Within r2SCAN+rVV10, a sheet of MoS2 is found to have a CBM depth below vacuum of 4.23 eV.
An atomically thin sheet of Ga2SSe (bilayer, 180° twist, S on top of Ga) was studied in DFT (LDA) (remark: doubtful), where its CBM depth below vacuum equals 4.17 eV.
Within LDA+SOC, an atomically thin sheet of S2Zr (180°-twisted bilayer, S-on-S stacking) is found to have a CBM depth below vacuum of 5.71 eV.
Within DFT (LDA), an atomically thin sheet of Sb2SeTe2 (remark: doubtful) is found to have a CBM depth below vacuum of 4.11 eV.
Within DFT-HSE06, a sheet of WSSe (two layers, turned 180°, Se over S) (remark: doubtful) is found to have a CBM depth below vacuum of 4.46 eV.
Within rev-vdW-DF2, an atomically thin sheet of HgPbTe2 (parallel bilayer, Te-on-Te stacking) (remark: doubtful) is found to have a CBM depth below vacuum of 4.94 eV.
An atomically thin sheet of STeW was studied in DFT-PBE (remark: doubtful), where its CBM depth below vacuum equals 3.06 eV.
Within DFT-PBEsol, an atomically thin sheet of CSSiSn (remark: doubtful) is found to have a CBM depth below vacuum of 3.64 eV.
An atomically thin sheet of Bi2Te3 (bilayer, 180° twist, Te on top of Bi) was studied in r2SCAN+D3(BJ) (remark: doubtful), where its CBM depth below vacuum equals 4.28 eV.
An atomically thin sheet of SSeSn (180°-twisted bilayer, Se-on-Se stacking) was studied in PBEsol+D3(BJ)+SOC (remark: doubtful), where its CBM depth below vacuum equals 5.57 eV.
Within HSE06@PBE, an atomically thin sheet of Bi2Se2Te (parallel bilayer, Se-on-Se stacking) is found to have a CBM depth below vacuum of 4.51 eV.
Within RPBE, an atomically thin sheet of SeTeW (bilayer, 180° twist, Se on top of Te) (remark: doubtful) is found to have a CBM depth below vacuum of 3.00 eV.
An atomically thin sheet of BiSbSeTe2 (bilayer, 180° twist, Te on top of Sb) was studied in r2SCAN+rVV10 (remark: doubtful), where its CBM depth below vacuum equals 4.34 eV.
Within DFT-PBE, a sheet of MoSe2 is found to have a CBM depth below vacuum of 3.81 eV.
An atomically thin sheet of PbSe (bilayer, 180° twist, Pb above a hollow site) was studied in DFT (LDA) (remark: doubtful), where its CBM depth below vacuum equals 5.67 eV.
An atomically thin sheet of InS (two stacked monolayers, same orientation, sulfur over hollow sites) was studied in PBE+D3(BJ), where its CBM depth below vacuum equals 4.70 eV.